rock-salt CdO (001) (film thickness 7.1 Å) was studied in DFT (PBE) (remark: doubtful), where its work function Φ equals 4.90 eV. The neutral Sc vacancy (site 1 of 3) in YSc3O6 in R3 (supercell size: 40 atoms, reference: pure elements) was studied in DFT (PBEsol) (remark: doubtful: it includes the strain energy of another functional's geometry), where its E_f equals 13.41 eV. Within DFT (PBEsol), GaAl2P3 (11-20) in P3m1 (film thickness 3.9 Å) is found to have a surface energy per unit area of 0.78 J m-2. Within RPBE, lonsdaleite-type Sn (0001) (H-passivated thin film, t = 11.6 Å) (remark: doubtful) is found to have a N(E) within ~0.2 eV of EF of 0.022 states/eV per atom. Within MEAM (force field), Al3Co in Pm-3m is found to have a shear sound speed (polycrystalline) of 3.770 km/s and a Debye temperature from elastic constants of 521.4 K. Within hybrid DFT (HSE06), NaBiS2 (11-20) in R-3m (film thickness 8.0 Å) is found to have an electron affinity (EA) of 2.67 eV. Within DFT (PBEsol), a (010)-oriented film of NiSi2P3 (approximately 11 Å thick, indexed in the ordered unit cell, with As on the outermost P sites) is found to have a work function Φ of 5.22 eV. Within r2SCAN+rVV10, a freestanding sheet of B2O3 in R-3c (4 layers thick) is found to have a cleaving energy of 0.35 J m-2. A Cd dopant on a Ga site in ordered In0.5Ga0.5Se in P-3m1 ((0001)-oriented, in-plane biaxial strain of -1.2%, 1 of 8 sites doped) was studied in PBE+D3(BJ) (remark: doubtful: the moment doesn't fit the electron count, so bands are partly filled on this k-mesh), where its calculated largest spacing between adjacent energy levels near the Fermi level equals 0.498 eV and its calculated E_LUMO − E_HOMO equals 0.000 eV. Within SevenNet-0 (machine-learned potential), ordered ZnTe0.25Se0.75 in P-43m is found to have a Hill-averaged shear modulus GH of 18.27 GPa, an E_Hill of 49.23 GPa, a maximum zone-centre phonon frequency ω_max of the modelled cell of 178.6 cm⁻¹ and an alloy formation enthalpy from the F-43m parent compounds ZnTe and ZnSe of 15.86 meV per atom. An I dopant on a Se site (site 4 of 4) in a sheet of GeSb2Se4 (1 out of 16) was studied in rev-vdW-DF2 (remark: doubtful), where its work function Φ equals 4.67 eV. The (010) surface of Sc2Se3 in Pnma (7.6 Å film) was studied in PW91, where its electron affinity (EA) equals 4.58 eV.